DFT results

[r2SCAN+D3(BJ)] monoclinic ZnMoO4 (zinc molybdate) (P21/c, No. 14), ε_biax = -1.5% in the (001) plane, all other strains zero: average ε_∞ = 2.349, polarization-averaged long-wavelength refractive index = 1.533
[r²SCAN] hexagonal intermetallic AuCu (P-6m2, No. 187): phonon resistivity ρ_ph perpendicular to c at T = 300 K = 4.941 μΩ cm, phonon-limited electrical resistivity ρ_c at 300 K = 5.089 μΩ cm, dimensionless electron–phonon coupling λ_el-ph = 0.319, electron mean free path λ (300 K) = 17.17 nm; vs lab value: AuCu (Fm-3m): resistivity = 14 μΩ cm (atomically disordered)